Calculated properties

hexagonal Ca3AuGa3Ge2 (space group #189); r2SCAN meta-GGA; nearest-neighbour Ga–Ge distance: 2.72 angstrom; nearest-neighbour Au–Ga distance: 2.77 angstrom; nearest-neighbour Ca–Au distance: 2.98 angstrom
monoclinic Pt3CrTe8 (space group #12); r2SCAN+rVV10; nearest-neighbour Pt–Te distance: 2.68 angstrom; nearest-neighbour Cr–Te distance: 2.70 angstrom
monoclinic Co2MnTe6 (space group #12); r2SCAN+rVV10; nearest-neighbour Co–Te distance: 2.54 angstrom; nearest-neighbour Mn–Te distance: 2.66 angstrom
monoclinic InTaVO6 (space group #15); r2SCAN+U; nearest-neighbour V–O distance: 1.87 angstrom; nearest-neighbour Ta–O distance: 1.96 angstrom; nearest-neighbour In–O distance: 2.17 angstrom